DFT results

K2SrNpTe4 (P2/m) by r2SCAN+rVV10 -> theoretical energy gap 0.42 eV
C6H8Li2O4 (P-1, triclinic) by HSE06 hybrid DFT -> theoretical energy gap 6.70 eV
Sc5IrIn4 (P4/mmm, tetragonal) by r2SCAN meta-GGA -> theoretical energy gap 0.00 eV
Th3Cu4P4O2 (I4/mmm, tetragonal) by HSE06 hybrid DFT -> theoretical energy gap 0.00 eV